When a tungsten-on-hafnium substitution in monoclinic HfO2 (P21/c, no. 14) (charge -1, spin 3/2, about C1 symmetry, nucleus: Hf with 7 O at 2.05 to 2.26 Å, 3.37 Å from the atom with the most spin) is calculated with r²SCAN on HSE06 geometries (remark: hardly checked against measurements for such a metal; the isotropic part lacks core polarization), the isotropic hyperfine coupling constant of ¹⁷⁷Hf is 5.20 MHz and the dipolar ¹⁷⁷Hf hyperfine coupling constant T (A∥ = a_iso + 2T) is -0.14 MHz. When the substitutional-interstitial Al-N pair (Al on the Cu site) in cubic Cu (Fm-3m, no. 225) (108-site supercell, 1.85 Å apart, sharing 4 host neighbours, N beside 5 Cu) is calculated with RPBE on rescaled r²SCAN geometries (remark: not checked against measurements), the E_bind (> 0 attractive, < 0 repulsive) is 0.407 eV.